Simulation summary

a-HfO2 (6.7 OH/nm²), N,N-dimethylaniline adsorbed, A = 1.19 nm² per cell by r²SCAN+rVV10 (remark: one patch of a glass that a learned potential made) → shortest N–Hf distance between the molecule and the surface (N in the molecule, Hf in the surface) 2.76 angstrom, largest N-C bond stretch on adsorption 3 %, net Bader charge of the adsorbed molecule 0.04 e